{"compound": "AlCTa3", "space_group": "Cmcm, No. 63", "method": "r2SCAN, intrinsic part, bands filled at 300 K", "intrinsic spin Hall conductivity calculated with r²SCAN [ħ/e S/cm]": -976, "r²SCAN intrinsic SHC for a spin current polarized along its flow direction [ħ/e S/cm]": 129}